DFT results

With optPBE-vdW, we obtain for YAgP (P-6m2) a ρ0λ within the basal plane of 15.88 10⁻¹⁶ Ω m² and a ρ0 × λ (∥ c) of 14.30 10⁻¹⁶ Ω m².